{"compound": "bare W(110) surface", "system": "pentakis(dimethylamido)tantalum adsorbed on a full inhibitor layer of acetic acid (bound by AcOH → C2H3O2* + ½ H2; 7.4 per nm²), at a gas pressure of 10 Pa, in a 1.48 nm² simulation cell", "method": "transition-state theory on rev-vdW-DF2//r2SCAN+rVV10", "remark": "not checked against measurements; with estimated vibrations", "log10 of the equilibrium fractional coverage of the molecular (non-dissociated) precursor state at 250 °C, ignoring its reactions": -11.5}
{"compound": "clean m-HfO2(-111)", "system": "surface Hf atom (bonded to 6 O, and to C of the adsorbate; 1.4 Å below the adsorbate-free surface's top heavy atom) beside intact adsorbed acetylacetone (enol), areal coverage of 0.76 per square nanometer", "method": "PBEsol ΔSCF on r2SCAN+rVV10 geometries", "remark": "its lab check passed, but had no case like this; at best metastable, as a reacted form is lower; less sure for a transition metal in a compound", "Hf 4f7/2 chemical shift referenced to the substrate's own Hf 4f7/2 line [eV]": 0.01}